## Ba2Pt3AgSn4 in P-4m2, neutral Pt vacancy (5-fold site), 30-atom cell, from the pure elements
PET-OMat-S (machine-learned potential) results
E_form: 1.85 eV

## Ti-In compound Ti₃In in Fm-3m, #225, Vac_In⁰, 32-atom cell, Ti-rich
r2SCAN results
remark: doubtful
E_form: 1.86 eV